Calculated properties

With HSE06, we obtain for orthorhombic TaMoN$_{2}$ (Pmm2) (ordered, space group Pmm2, 33% unlike pairs) (remark: doubtful: it includes the strain energy of another functional's geometry) an energy relative to the Pmm2 ordering with 17% unlike pairs of 0.633 meV atom⁻¹.